Computed values

H2O2(ads) → OOH(ads) + H(ads) on MeCp-covered Ir(111) (1.9 MeCp/nm²), lateral cell area: 1.61 nm²; r2SCAN+rVV10//rev-vdW-DF2 (remark: the same calculation in rev-vdW-DF2 missed its lab check on clean surfaces' barriers; an adsorbed state may be short-lived); reverse activation barrier from the separately adsorbed products: 0.78 eV
reaction Co(CH3CH(CH2)NC(CH3)NCH(CH3)CH3)* → Co* + CH3CH(CH2)NC(CH3)NCH(CH3)CH3* on Co/Si-terminated CoSi(100) precovered with 15.4 Si per nm², lateral cell area: 1.56 nm²; RPBE//rev-vdW-DF2 (remark: the surface itself rearranges; the layer rearranges into a lower form than its reference; an adsorbed state may be short-lived; the layer is metastable); reverse activation barrier from the separately adsorbed products: 1.81 eV